DFT results

crystal  case  method  remark  potential energy (relative to the slab at rest and the projectile far away) [eV]
Si(100)-2×1 fully covered by Cl-Si-Si-Cl dimers  one impact of a neutral 25 eV Ne atom, incident along the surface normal, on a trajectory passing 1.91 Å from the Si atom 1.2 Å below the top and 0.14 Å from the Si atom 2.5 Å below the top, substrate at 0 K, at the moment of maximum force on the projectile  r2SCAN+rVV10 on r2SCAN geometries  not checked against measurements; one trajectory, not a mean  16.09